Computed values

monoclinic MnO6SiSr2 in P21/m; r2SCAN+U; magnetic moment: 0.00 μB per atom
triclinic Cs3F3S10W5 in P1; r2SCAN+rVV10; magnetic moment: 0.00 μB per atom
tetragonal CuScSe4Si in I-4; r2SCAN+rVV10; magnetic moment: 0.00 μB per atom
monoclinic GaLa2MnO6 in P21/c; r2SCAN+rVV10; magnetic moment: 0.00 μB per atom
Ru2Be in Fddd; LDA; magnetic moment: 0.00 μB per atom
trigonal AlO3Sb in P-31c; r2SCAN+rVV10; magnetic moment: 0.00 μB per atom
SmZn2Ge2 in I4/mmm; PBE (remark: 4f moments left out); magnetic moment: 0.00 μB per atom
orthorhombic F4ORb2Tc in Immm; r2SCAN; magnetic moment: 0.00 μB per atom
Cu2V2F15 in P-1; r2SCAN+U (remark: the magnetic order is undecided); magnetic moment: 0.05 μB per atom
CrRuP4 in P2/m; r2SCAN+rVV10; magnetic moment: 0.00 μB per atom
orthorhombic LaNb2O6V in Amm2; r2SCAN; magnetic moment: 0.00 μB per atom
cubic AlAuCuMn in F-43m; r2SCAN; magnetic moment: 1.00 μB per atom
Cs2CuVS4 in Fddd; PBE; magnetic moment: 0.00 μB per atom
orthorhombic LuS3Y in Pnma; r2SCAN; magnetic moment: 0.00 μB per atom
hexagonal AlSb3Zr5 in P63/mcm; r2SCAN; magnetic moment: 0.00 μB per atom
trigonal As2CsHgRb3 in P-3m1; r2SCAN+rVV10; magnetic moment: 0.00 μB per atom
tetragonal CoO6Pa2 in I41/acd; r2SCAN+U; magnetic moment: 0.00 μB per atom
rhombohedral F3Ni in R-3; r2SCANh; magnetic moment: 0.25 μB per atom
triclinic B2Be2EuO6 in P-1; r2SCAN (remark: the magnetic order is undecided); magnetic moment: 0.64 μB per atom
rhombohedral BiCdSe3Tl in R3m; r2SCAN+rVV10; magnetic moment: 0.00 μB per atom
monoclinic KNi3P2 in C2/m; r2SCAN; magnetic moment: 0.00 μB per atom
tetragonal CoMgSi in P4122; r2SCAN; magnetic moment: 0.31 μB per atom
orthorhombic Co2O5Sr2 in Pmc21; r2SCAN+U; magnetic moment: 0.00 μB per atom
Tl2GdInTe4 in I-42m; r2SCAN+rVV10 (remark: the magnetic order is undecided); magnetic moment: 0.88 μB per atom